First-principles data

Mo substituting for Co at the Σ11 (113)[1-10] symmetric tilt grain boundary in fluorite CoSi2, one solute atom per 0.94 nm² | RPBE (remark: not checked against measurements) | ΔE_seg for the lowest-energy segregation site, bulk CoSi₂ substitutional reference (negative = attractive) -1.51 eV
single gas-phase pair of neutral He and Ti atoms, putative electronic ground state | scalar-relativistic r2SCAN | E(HOMO) at a distance of 1.2 Å -2.65 eV | E(HOMO) at a distance of 1.3 Å -2.74 eV | E(HOMO) at a distance of 1.4 Å -2.81 eV | E(HOMO) at a distance of 1.5 Å -2.85 eV | E(HOMO) at a distance of 1.6 Å -2.87 eV | E(HOMO) at a distance of 1.8 Å -2.88 eV
single gas-phase pair of neutral Al and Pd atoms, lowest electronic state found, unrestricted calculation | scalar-relativistic LDA (remark: unlike r2SCAN's) | net number of unpaired spins at a separation of 0.7 Å 1
amorphous InGaZnO4 with 6.9 OH per nm², reaction C4H9S* → C4H8 + S* + H* at a full inhibitor layer of butanethiol (bound by BuSH + OH* → C4H9S* + H2O; 5.2 per nm²), 1.16 nm² cell | transition-state theory on optB88-vdW//r2SCAN+rVV10 (remark: r2SCAN+rVV10 missed its lab check on layers' densities and losses; one patch of a glass that a learned potential made; other bonds change too; the slab has a lower form; with estimated vibrations) | base-10 logarithm of the forward rate constant in s⁻¹ at 250 °C -3.9
the gas-phase reaction Te(NEtMe)2 → TeH(NEtMe) + MeN=CHMe | ωB97M-V//PBE0-D3(BJ) (remark: not checked against measurements; unsure, as CCSD(T) disagrees) | ΔH‡ (298 K), one step 209.5 kJ mol⁻¹ | G_TS − G_reactants at 298 K and 1 bar, single step 208 kJ mol⁻¹ | G_TS − G_reactants at 500 K and 1 bar, single step 207 kJ mol⁻¹ | G_TS − G_reactants at 700 K and 1 bar, single step 206 kJ mol⁻¹
NiSi (nickel silicide) [Pnma, no. 62], unsupported (001) film with a thickness of 0.84 nm, made, 12-atomic-layer slab, both surfaces Si-terminated, unrelaxed spacing of 0.59 Å to the subsurface Ni layer, ordered H adlayer (5.9 atoms/nm²) on the top surface, T = 300 K, transport along [100] | RPBE on rescaled r2SCAN geometries (remark: not checked against measurements) | ballistic electrical conductance per unit transverse length 3.94 G₀/nm | ballistic conductance per unit cross-sectional area 0.360 ×10¹⁵ S/m² | bulk-normalized ballistic conductance per area 0.565 | σ/σ_bulk (same constant τ) 0.232
wurtzite AlN doped with 16.7% Sc on the cation sites, uniform switching path through layered-hexagonal, (0001) film, ε_biax = +1%, one quasirandom Al₄₀Sc₈N₄₈ cell | GGA-PBEsol (remark: the same calculation in r2SCAN+rVV10 missed its lab check; real films switch at far lower fields) | theoretical intrinsic coercivity from the steepest slope of the polarization-reversal path, forward 22.8 MV/cm | ideal coercive field from the steepest point of the switching energy profile, backward 22.8 MV/cm
AlH₃(N(CH₃)₃) on Al₃Ta(110), Al termination | RPBE//rev-vdW-DF2 (remark: the same calculation in rev-vdW-DF2 missed its lab check on binding energies) | harmonic ΔG_ads at 200 °C, 10 Pa 0.59 eV | harmonic ΔG_ads at 300 °C, 10 Pa 0.87 eV | harmonic ΔG_ads at 400 °C, 10 Pa 1.14 eV
gas-phase dissociation WCpH2⁻ → WCpH + H⁻ | ωB97M-V//ωB97X-D3(BJ) (remark: not checked against measurements) | dissociation energy (T = 0 K) 3.16 eV
gas-phase reaction CH3CH2CH2CH2CH3 → CH3CH2CH2CHCH2 + H2 | r2SCAN-D4//PBE0-D3(BJ) (remark: not checked against measurements) | molar enthalpy of reaction at 298 K 132.4 kJ mol⁻¹
gas-phase reaction SnMe3Br → SnMe3 + Br | PBE0-D3(BJ) | reaction enthalpy for bond cleavage at 298 K 357.9 kJ mol⁻¹ | ΔS(298 K, 1 bar) for the reaction 133 J/(mol K)
host O atom near the interface of a-Al₂O₃ on a-In₃GaZn₂O₈, 0.4 Å into the amorphous Al2O3 from interface 1, total charge +1, reaction: O-H → H on another O, sought towards the channel's middle | HSE06 + transition-state theory with a kT/h prefactor (remark: one path at one site in one model; may include a change elsewhere in the stack; not checked against measurements) | log10 k_r (s⁻¹, ZPE-corrected, T = 125 °C) 1.4 | log10 k_r (s⁻¹, ZPE-corrected, T = 400 °C) 6.3
gaseous RuOF4, name: tetrafluorooxoruthenium | B2GP-PLYP-D3(BJ)//ωB97X-D3(BJ) (remark: not checked against measurements; a ground state's spin is unsure) | adiabatic electron affinity 4.16 eV | VDE (anion) 4.38 eV
[Si(OCH₃)₃(CH₂CH₂CH₃)···Si(NH₂)₄]‡ transition state on the gas-phase pathway to Si(NH₂)(OCH₃)₂(CH₂CH₂CH₃) + Si(NH₂)₃(OCH₃), singlet path, step 2 of 2; second reactant: a molecular model of an amino group; surface modeled: silicon nitride | ωB97X-D3(BJ) | Si–O distance (bond formed in the reaction) 1.74 angstrom | bond order (Mayer) of the Si–O bond formed on going from reactants to products 0.89
single gas-phase pair of neutral Be and Hf atoms, lowest electronic state found, head-on collision, vs. center-of-mass energy | scalar-relativistic MP2 (remark: not checked against measurements; lacks spin-orbit coupling, which matters here) | minimum internuclear distance at a collision energy of 1 eV 1.869 angstrom | minimum internuclear distance at a collision energy of 3 eV 1.603 angstrom | minimum internuclear distance at a collision energy of 10 eV 1.286 angstrom | minimum internuclear distance at a collision energy of 30 eV 1.038 angstrom | minimum internuclear distance at a collision energy of 100 eV 0.788 angstrom
amorphous Al₂O₃ with 7.2 OH/nm², reaction MoCl5 → MoCl4* + Cl* at a full inhibitor layer of butylphosphonic acid (bound by BuPO3H2 + OH* → PC4H10O3* + H2O; 5.4 per nm²), less one molecule per cell,, 1.11 nm² surface unit cell | optB88-vdW//r2SCAN+rVV10 (remark: not checked against measurements; a surface atom is drawn up, over an unknown barrier; one patch of a glass that a learned potential made; the reference layer relaxed to a lower form; the slab has a lower form) | ΔE, separated reactants → adsorbed products -1.11 eV